optB88-vdW//rev-vdW-DF2 gives O abstraction from HCOOH* to give CHOH* and O* on Ru(10-15) bearing 1.8 PhEt per nm² (1.69 nm² cell, PhEt: ethylbenzene) (remark: not checked against measurements; an adsorbed state may be short-lived) a reaction energy E_rxn, non-interacting separate adsorbates of -0.69 eV.

RPBE//rev-vdW-DF2 predicts that the reaction C6H6* → CHCHCHCHCHCH* on Rh(100) (remark: not checked against measurements) has a reaction energy E_rxn, non-interacting separate adsorbates of 0.85 eV.

rev-vdW-DF2 gives the reaction Ir(cod)(Cp)* + O* → Ir(Cp)* + cyclo[CH(O)CH2CH2CHCHCH2CH2CH]* on Ir(211) (cod: 1,5-cyclooctadiene) (remark: this method puts whole depositions too far uphill; an adsorbate's ring lies on the surface, and has nearly left its metal) a reaction energy E_rxn, non-interacting separate adsorbates of -0.81 eV.

r²SCAN+rVV10 gives the etch step (*Ge)2(*SiCl)SiCl + Cl(g) → (*Ge)(*SiCl)SiCl2 + *Ge• (Cl• breaking the Si-Ge back bond, from the Si side; Ge in place of two of the site's Si neighbours) on (2×1)-reconstructed Si(100) carrying one Cl on every dimer atom (1.18 nm² slab cell) (remark: not checked against measurements; its electronic state is in doubt; without the halogen atom's spin-orbit coupling) a product energy with respect to the separated reactants of -1.59 eV.

r²SCAN+rVV10//rev-vdW-DF2 predicts that the bond-breaking step that turns adsorbed RuCl(CO)2 into adsorbed Ru(CO)2 plus chlorine adatom on Al/Ru-terminated RuAl(110) (remark: this method puts whole depositions too far uphill; the slab's lower magnetic state isn't used) has a reaction energy E_rxn, non-interacting separate adsorbates of -0.02 eV.

HSE06-D3(BJ)//r²SCAN+rVV10 gives the etch step (*C)3Si• + Cl2(g) → (*C)3SiCl + Cl(g) (the dangling bond taking Cl from Cl2) on H-terminated 4H-SiC(0001) (one H per surface Si atom) (A_cell = 0.98 nm²) (remark: not checked against measurements; on the hexagonally stacked one of this polytype's two terraces; without the halogen atom's spin-orbit coupling) an overall reaction energy (isolated reactants to isolated products) of -2.34 eV.

RPBE//rev-vdW-DF2 gives the reaction CH4* → CH3* + H* on Al-terminated γ-TiAl(110) precovered with 4.4 Al(CH3) per nm² (slab cell with a surface area of 1.37 nm²) (remark: not checked against measurements) a reaction energy E_rxn, non-interacting separate adsorbates of 0.90 eV.

r²SCAN+rVV10//rev-vdW-DF2 predicts that the reaction Mo((CH3)3CN)2(N(CH3)2)2* → Mo((CH3)3CN)(N(CH3)2)2* + (CH3)3CN* on Mo/Si-terminated tetragonal MoSi2(110) (remark: this method puts whole depositions too far uphill) has a reaction energy E_rxn, non-interacting separate adsorbates of -2.14 eV.

RPBE//r²SCAN+rVV10 gives the reaction O-H* + O-InMe2* → (O)2InMe* + CH4 (later ligand exchange; following O-H* + InMe3 → O-InMe2* + CH4; the grafted In is bonded to one O and one OH of the surface) on hydroxylated monoclinic HfO2 (-111) with terminal and bridging OH densities of 2.3 and 2.3 nm⁻² respectively (A_cell = 1.31 nm²) (remark: not checked against measurements) an energy of the separated products relative to the initial state of 0.09 eV, a reaction energy to the adsorbed products, before desorption of 0.25 eV and a volatile by-product desorption energy of -0.15 eV.

RPBE//rev-vdW-DF2 gives the reaction NH* → H* + N* on Al/Co-terminated CoAl(110) precovered with 6.6 AlCl per nm² (0.91 nm² cell) (remark: not checked against measurements) a reaction energy E_rxn, non-interacting separate adsorbates of 0.20 eV.

rev-vdW-DF2 gives the reaction CHCC* → CCC* + H* on Al/Cu-terminated η2-CuAl(001) (axes b < c < a) (remark: not checked against measurements) a reaction energy E_rxn, non-interacting separate adsorbates of 1.41 eV.

r²SCAN+rVV10//rev-vdW-DF2 predicts that the reaction NiCpN* → Ni(Cp)* + N* on Al-terminated Ni2Al3(10-11) (remark: this method puts whole depositions too far uphill) has a reaction energy E_rxn, non-interacting separate adsorbates of -2.06 eV.

rev-vdW-DF2 on r²SCAN+rVV10 geometries gives the reaction La-O + H2S → La-SH + H-O of one molecule with one La-O bond in amorphous-phase La2Si2O7 (one scissile bond of 2.64 Å chosen for a low-energy transition state and product, 9 O around the attacked La, 3 La around the leaving O at 95° and 138° to the scissile bond) (remark: the same calculation in r2SCAN+rVV10 missed its lab check on reaction energies; a learned potential made the glass; other bonds change too; the search is unsure in glasses with a metal; the attacked bond doesn't fully break) an overall reaction energy from the free gas molecule and guest-free glass to the product (negative if downhill) of -0.99 eV.

rev-vdW-DF2 gives W(C6H6)(a) → W(a) + C6H6(a) on the (110) face of tungsten (remark: this method puts whole depositions too far uphill; an adsorbate's ring lies on the surface, and has nearly left its metal) a reaction energy E_rxn, non-interacting separate adsorbates of -0.04 eV.

optB88-vdW//rev-vdW-DF2 gives the reaction AlH(Cp)* → AlH* + (Cp)* on Al/Cu-terminated θ-CuAl2(101) (remark: this method puts whole depositions too far uphill) a reaction energy E_rxn, non-interacting separate adsorbates of 0.28 eV.

RPBE//r²SCAN+rVV10 gives the reaction Cl* + H* → HCl(g) (recombinative desorption) at the two atoms of one dimer (Si-Cl and Si-H) on otherwise H-terminated Ge(001)-(2×1) with a top layer of Si (in-plane supercell area 2.56 nm²) (remark: not checked against measurements) an E_rxn to fully separated products of 2.43 eV.

RPBE//rev-vdW-DF2 predicts that NO_ads → N_ads + O_ads on Ti5Si3(0001), Si/Ti-terminated (remark: not checked against measurements; the program warned about an electronic state; an adsorbed atom has sunk below the surface) has a reaction energy E_rxn, non-interacting separate adsorbates of -5.67 eV.

r²SCAN+rVV10 predicts that the reaction CBr4(g) → CBr3* + Br* (dissociative adsorption; CBr3 goes to the P atom and Br to the In atom) at two top atoms that face each other across a trough (bare In and bare P) on clean (110) surface of InP (in-plane supercell area 1.47 nm²) (remark: not checked against measurements; other bonds change too) has an E_rxn (product vs. separated reactants) of -2.12 eV.

optB88-vdW//rev-vdW-DF2 predicts that the reaction Zr(C2H4)CpCl2* → ZrCpCl2* + C2H4* on Al-terminated D023-ZrAl3(110) (remark: this method puts whole depositions too far uphill) has a reaction energy E_rxn, non-interacting separate adsorbates of -0.41 eV.

rev-vdW-DF2//r²SCAN+rVV10 gives the etch step O3(g) → O (on 1 S) + O2 (near the surface, with no covalent bond to it) (O3 breaking its O-O bond) on ML MoS2 (1.40 nm² slab cell) (remark: not checked against measurements; its electronic state is in doubt) a product energy with respect to the separated reactants of -1.96 eV.

rev-vdW-DF2//r²SCAN+rVV10 predicts that the ligand transfer F* + SiFCl3 → Cl* + SiF2Cl2, which hands Cl to a top Al atom (originally bonded to 3 O and 3 F) on fluorinated α-Al2O3 (0001) surface with an F coverage of 15.3 nm⁻² (1.37 nm² slab cell) (remark: not checked against measurements; a surface atom is also pulled from its site) has a reaction energy from the separated reactants to the adsorbed products, before desorption of 1.76 eV.

RPBE//rev-vdW-DF2 gives the bond-breaking step that turns adsorbed Ti(CH3)Cl3 into adsorbed Ti(CH3)Cl2 plus chlorine adatom on N/Ti-terminated TiN(100) (remark: this method puts whole depositions too far uphill) a reaction energy E_rxn, non-interacting separate adsorbates of 0.60 eV.

r²SCAN+rVV10 gives the reaction In-O + CH3OH → In-OCH3 + H-O of one molecule with one In-O bond in amorphous In2O3 (at one 2.19 Å bond picked as typical, with the attacked In bonded to 6 O, and the leaving O to 4 In at angles of 97°, 98° and 99° to the bond) (remark: this method missed its lab check on reaction energies; a learned potential made the glass; other bonds change too; the search is unsure in glasses with a metal; the molecule splits at another bond first; the attacked bond doesn't fully break) an overall reaction energy from the free gas molecule and guest-free glass to the product (negative if downhill) of 3.02 eV.

r²SCAN+rVV10//rev-vdW-DF2 predicts that the dissociation of adsorbed CNH2 into adsorbed CNH and H on Pt(111) (remark: not checked against measurements) has a reaction energy E_rxn, non-interacting separate adsorbates of 0.60 eV.

rev-vdW-DF2 gives the reaction MoH2Cp2* + O* → MoH2(Cp)* + cyclo[CH(O)CHCHCHCH]* on Mo(111) (remark: this method puts whole depositions too far uphill; an adsorbate's ring lies on the surface, and has nearly left its metal) a reaction energy E_rxn, non-interacting separate adsorbates of 0.90 eV.

rev-vdW-DF2//r²SCAN+rVV10 gives the etch step (*O)2SiF2 + HF(g) + H2O(g) → (*O)SiF3 + *OH + H2O(g) (HF breaking the Si-O back bond, with H2O as the proton's relay; once the site has reacted with 1 HF) on amorphous SiO2 with a free OH density of 1.4 nm⁻² (fourfold-coordinated Si, initially 1.58/1.58 Å from its F neighbors and 1.59/1.61 Å from its O neighbors, 1.61 Å bond dissociates, 1.45 nm² simulation cell) (remark: not checked against measurements; one patch of a glass that a learned potential made; one site of one small amorphous model; other bonds change too; the surface is metastable, as it has a lower form) an overall reaction energy (isolated reactants to isolated products) of -0.85 eV and a desorption energy E_des of the volatile product of 0.55 eV.

r²SCAN+rVV10//rev-vdW-DF2 gives cleavage of SiH3CH3* into SiH2CH3* + H* on a NbSi2(10-12) slab terminated by Si and pre-covered by 7.8 CH3 per nm² (slab cell with a surface area of 1.53 nm²) (remark: not checked against measurements; the surface itself rearranges; the layer rearranges into a higher form than its reference, and a lower one may exist; an adsorbed state may be short-lived; may include a further rebuilding of the surface) a reaction energy E_rxn, non-interacting separate adsorbates of -0.22 eV.

optB88-vdW//rev-vdW-DF2 predicts that the dissociation of adsorbed SiHC(CH3)(NCH3)2 into adsorbed SiC(CH3)(NCH3)2 and H on Ni(111) (remark: not checked against measurements) has a reaction energy E_rxn, non-interacting separate adsorbates of -0.10 eV.

rev-vdW-DF2 gives the decomposition of adsorbed SiH3Cl to adsorbed SiH2Cl and adsorbed H on silicon-terminated tetragonal WSi2(112) with 9.6 extra silicon atoms preadsorbed per square nanometer (slab cell with a surface area of 1.24 nm²) (remark: not checked against measurements; the surface itself rearranges) a reaction energy E_rxn, non-interacting separate adsorbates of -0.79 eV.

rev-vdW-DF2 gives the reaction cyclo[C(CH3)CH2CH2CH2CH]* → cyclo[C(CH3)CH2CH2CHCH]* + H* on Hf/N-terminated HfN(100) (remark: not checked against measurements) a reaction energy E_rxn, non-interacting separate adsorbates of -0.20 eV.

rev-vdW-DF2 on r²SCAN+rVV10 geometries predicts that the reaction Ge-S + NH3 → Ge-NH2 + H-S of one molecule with one Ge-S bond in amorphous-phase GeS2 (lowest value found among bonds of this type) (remark: the same calculation in r2SCAN+rVV10 missed its lab check on reaction energies; a learned potential made the glass; includes a settling of the glass itself) has an overall reaction energy from the free gas molecule and guest-free glass to the product (negative if downhill) of -0.74 eV.

rev-vdW-DF2 predicts that the reaction Cu(P(CH3)3)(Cp)* → Cu(Cp)* + P(CH3)3* on Cu(111) (remark: this method puts whole depositions too far uphill) has a reaction energy E_rxn, non-interacting separate adsorbates of -0.28 eV.